Computed values

GaP (space group F-43m), calcium replacing gallium at the intrinsic stacking fault on the (111) plane, charge q = -1, vs. the same site in the bulk on the polar fault's lower-energy side / r2SCAN (VASP) (remark: not checked against measurements; uncertain by about 0.005 eV from the potential step across the fault) / E_site at d = 0.4 Å from the fault center (cation-face side, hexagonal layer) -0.196 eV / E_site (hexagonal stacking, 2.8 Å from the fault midplane toward the anion face) -0.051 eV / relative energy of the site with local cubic stacking 3.6 Å from the fault midplane on the cation-face side -0.134 eV / relative energy of the site in a cubic-stacked layer 5.9 Å from the fault centre towards the anion-terminated face 0.018 eV / relative energy of the site with local cubic stacking 9.9 Å from the fault midplane on the cation-face side -0.002 eV
AlP (space group F-43m), gallium replacing aluminum at the intrinsic stacking fault on the (111) plane, charge q = 0, vs. the same site in the bulk crystal / r2SCAN (VASP) (remark: not checked against measurements) / E_site at d = 0.4 Å from the fault center (cation-face side, hexagonal layer) 0.009 eV / E_site (hexagonal stacking, 2.8 Å from the fault midplane toward the anion face) 0.002 eV / relative energy of the site with local cubic stacking 3.6 Å from the fault midplane on the cation-face side 0.008 eV / relative energy of the site in a cubic-stacked layer 5.9 Å from the fault centre towards the anion-terminated face 0.001 eV / relative energy of the site with local cubic stacking 9.9 Å from the fault midplane on the cation-face side 0.000 eV
GaSb (space group F-43m), Zn substituting for Ga at the (110) antiphase boundary, charge q = -1, vs. the same site in the bulk crystal / PBEsol on rescaled r2SCAN geometries (VASP) (remark: not checked against measurements) / segregation energy at a site with 1 gallium and 3 antimony neighbours, 1.0 Å from the fault centre 0.164 eV / E_site at d = 3.3 Å from the fault center (next to 4 Sb) -0.021 eV
BAs (space group F-43m), beryllium on a boron site at a coherent twin boundary (CTB) on (111), rotational twin, -1 charge state, energy zero at its bulk site on the lower-energy side of the polar interface / PBEsol on rescaled r2SCAN geometries (VASP) (remark: not checked against measurements; uncertain by about 0.005 eV from the potential step across the fault) / E_site (hexagonal stacking, 1.1 Å from the fault midplane toward the anion face) -0.011 eV / relative energy of the site with local cubic stacking 1.7 Å from the fault midplane on the cation-face side -0.028 eV